reaction Ir(EtCp)(CO)2* → Ir(EtCp)(CO)* + CO* on Ir(111) precovered with 5.6 CO per nm², slab area 1.61 × 10⁻¹⁴ cm² per cell | rev-vdW-DF2 (remark: this method missed its lab check on clean surfaces' barriers; it binds differently on the clean surface) | energy of the transition state less that on the clean surface, both relative to the gas: 0.83 eV
the reaction CH3CH(CH3)OH* → CH3CH(CH2)OH* + H* on Ru(0001) precovered with 1.3 PhEt per nm², 1.59 nm² cell, PhEt: ethylbenzene | r²SCAN+rVV10//rev-vdW-DF2 (remark: the same calculation in rev-vdW-DF2 missed its lab check on clean surfaces' barriers; the clean surface's cell may differ in width) | energy of the transition state less that on the clean surface, both relative to the gas: 0.29 eV